- gallium arsenide (F-43m, cubic), intrinsic stacking fault (ISF) on (111), 2% biaxial compressive strain in the plane, periodic repeat of 46 Å: HSE06 on r2SCAN geometries (remark: not checked against measurements) calculated reference band gap, defect-free bulk 1.505 eV
- melt-quenched amorphous InGaZnO₄ (quench rate 3 K/ps), O atom (bonded to 1 In, 1 Ga and 1 Zn; to 1 In, 1 Ga and 2 Zn without the defect; 2.41 Å from the defect) at an O vacancy holding one H (charge -1; as H on metal; the missing O was bonded to 1 In, 1 Ga and 2 Zn; nearest metals Ga at 1.7 Å, Zn at 1.9 Å, In at 2.4 Å, Zn at 2.5 Å and Ga at 3.5 Å): r2SCAN (remark: such values missed their lab check; a learned potential made the glass; it may ionize in a larger cell; metals trap two of the electrons, and in HSE06 such forms are almost never as stable as charge +1) oxygen-17 quadrupolar coupling C_Q -2.93 MHz, electric field gradient asymmetry parameter 0.75
- hydroxylated (101) surface of α-cristobalite SiO₂, 4.9 OH nm⁻², all single silanols, reaction O-H* + SiH2(NEt2)2 → O-SiH2(NEt2)* + HNEt2 (first ligand exchange), 1.63 nm² supercell: RPBE//r2SCAN+rVV10 (remark: r2SCAN+rVV10 missed its lab check on barriers) activation barrier relative to the adsorbed state 0.53 eV, ETS relative to separated reactants 0.89 eV, reverse activation barrier measured from the adsorbed final state 1.00 eV, energetic span of the reaction path, desorption included (largest rise from any state to a later one) 0.89 eV
- beta-silicon nitride, silicon antisite on the nitrogen site (Si(N)), N site in a shell of 3 Si, mean radius 1.73 Å, charge states +2 and +1 with net moments of 1 μB and 0 μB respectively: DD-r2SCAN (remark: such values missed their lab check) vertical emission energy for recombination of a conduction band electron with the defect in charge state +2 5.25 eV, vertical absorption energy for exciting a valence band electron to the defect at charge +2 1.70 eV
- fluorinated bixbyite Y₂O₃(111) at a bridging F coverage of 3.1 nm⁻², etch step HF(g) → F (on 3 Y) + H (on 1 O) (HF splitting its H-F bond, starting over Y and O), cell area 1.94 nm²: r2SCAN+rVV10 calculated Eg of the thin slab before reaction, surface states included 4.25 eV, calculated post-reaction thin-slab bandgap (products adsorbed, surface states included) 4.28 eV
- vitreous Al₂SiO₅, reaction Al-O + HF → Al-F + H-O of one molecule with one Al-O bond, mean value for 3 representative bonds: r2SCAN on r2SCAN+rVV10 geometries (remark: the same calculation in r2SCAN+rVV10 missed its lab check on reaction energies; a learned potential made the glass; the search is unsure in glasses with a metal; many such bonds gave no path; at some sites the attacked bond doesn't fully break) net reaction energy E_rxn (reference: molecule in vacuum and empty glass matrix, negative values favorable) -0.01 eV
- a-In–Ga–Zn–O with cation ratio In:Ga:Zn = 4:2:3, Ga atom (bonded to 4 O; 2.70 Å from the defect) at an O vacancy (charge +2; the missing O was bonded to 2 In, 1 Ga and 1 Zn; nearest metals Zn at 2.0 Å, In at 2.3 Å, In at 2.4 Å, Ga at 2.5 Å and Ga at 2.7 Å): r2SCAN (remark: not checked against measurements; a learned potential made the glass; without the cell's charged background, about 0.2 eV higher per unit of positive charge; with the core hole its sign may differ) ΔEB(Ga 1s, initial state) with respect to the pristine-film Ga average -0.03 eV, change in the atom's initial-state Ga 1s binding energy on introducing the defect -0.09 eV
- monoclinic hafnium oxide (P2₁/c, monoclinic), aluminum atom occupying a hafnium lattice site (Al(Hf)), defects of charge +1 at 1 × 10²⁰ cm⁻³, no scattering by free electrons or holes: HSE06 (partly with r2SCAN force constants) + T-matrix and Boltzmann transport (remark: the same calculation in r2SCAN missed its lab check on dopants that give free carriers; the defect's scattering is probably a little low; the host's anharmonic force constants fit less well than usual; rough, as a distortion around the defect is nearly unstable) average inverse phonon lifetime due to defects at 1.5 THz 29 ns⁻¹, average inverse phonon lifetime due to defects at 2 THz 100 ns⁻¹, average inverse phonon lifetime due to defects at 3 THz 66 ns⁻¹, average inverse phonon lifetime due to defects at 4 THz 95 ns⁻¹, average inverse phonon lifetime due to defects at 6 THz 110 ns⁻¹, average inverse phonon lifetime due to defects at 8 THz 130 ns⁻¹
- Si(100)-(2×1) with H-Si-Si-H surface dimers (one H per dimer atom), reaction TiI4 → TiI3* + I* (opening one of the surface's Si-Si bonds), 1.18 nm² supercell, gas pressure 10 Pa: transition-state theory on r2SCAN+rVV10 (remark: this method missed its lab check on sticking probabilities; with estimated vibrations) log10 of the pre-exponential factor for the reaction from the adsorbed state in s⁻¹ at 250 °C 12.2, log10[k(250 °C)/s⁻¹] for the adsorbed precursor state reacting -1.8
- the gas-phase reaction NH3 + SiH(NH2)3 → H2 + Si(NH2)4, second reactant: a molecular model of a hydride on nitride; surface modeled: silicon nitride: transition-state theory with Eckart tunneling on PW6B95-D3(BJ)//ωB97X-D3(BJ) (remark: not checked against measurements) common logarithm of the high-pressure limiting rate coefficient in cm³ molecule⁻¹ s⁻¹ at 100 °C -33.1, common logarithm of the high-pressure limiting rate coefficient in cm³ molecule⁻¹ s⁻¹ at 200 °C -29.2, common logarithm of the high-pressure limiting rate coefficient in cm³ molecule⁻¹ s⁻¹ at 300 °C -26.6, common logarithm of the high-pressure limiting rate coefficient in cm³ molecule⁻¹ s⁻¹ at 400 °C -24.7
- CO adsorbed on GaN(0001), with OH on three in four of the top Ga atoms and H2O on the rest, coverage 0.95 per nm², reacted: CHO2 (with OH from the surface, on Ga): RPBE-D3//r2SCAN+rVV10 (remark: not checked against measurements; the slab has an unscreened polarization field; the surface is metastable, as it has a lower form; other products may be lower) reactive adsorption energy from the gas (negative if exothermic) -0.76 eV
- L12 Pt₃Zn (Pm-3m, cubic): rev-vdW-DF2 maximum phonon frequency without non-analytical term correction (NAC) 206 1/cm, zero-point energy 0.022 eV per atom, vibrational entropy S_vib(298 K), per mol f.u. 164.6 J/(mol K)
- clean (110) surface of molybdenum, C atom (bonded to N and 2 C, and to Mo of the surface; C-N 1.40 Å, C-C 1.41 to 1.45 Å, C-surface Mo 2.19 Å) of intact adsorbed benzotriazole, θ = 0.89 nm⁻²: r2SCAN on r2SCAN+rVV10 geometries ground-state partial charge on C from Bader analysis 0.25 e, Bader atomic charge q(C) in the core-hole final state, hole charge counted -0.88 e, extra electrons in the adsorbate's Bader volumes with the core hole relative to the ground state (overestimate of charge transfer) 0.92
- Ir self-adatom on Ir(111) with 25 at.% Al in the outermost layer: r2SCAN+rVV10 (remark: this method missed its lab check on metal adatoms; the added element's arrangement is assumed) energy change on adsorbing an isolated atom on the surface (negative if bound) -5.734 eV
- Sr2Au6Zn3 (R-3c), r2SCAN structure: PBEsol + Boltzmann transport with a constant mean free path (remark: the same calculation in r2SCAN missed its lab check; the mean Hall coefficient's sign depends on the scattering that is assumed) 295 K Hall concentration (unsigned, from the mean Hall coefficient) 7.69 ×10²² cm⁻³, Hall mobility μH at 295 K per nanometer of mean free path 0.465 cm²/Vs
- amorphous indium gallium zinc oxide (In:Ga:Zn = 2:1:1 in atomic ratio) with interstitial hydrogen, 171-atom supercell, sample 8: r2SCAN + transition-state theory (remark: a learned potential made the glass; the activation energy is too high, to judge by measurements) log10 of the defect diffusion coefficient in cm²/s for charge state +1 at 100 °C -21.5, log10 of the defect diffusion coefficient in cm²/s for charge state +1 at 200 °C -17.3, log10 of the defect diffusion coefficient in cm²/s for charge state +1 at 300 °C -14.6, log10 of the defect diffusion coefficient in cm²/s for charge state +1 at 400 °C -12.7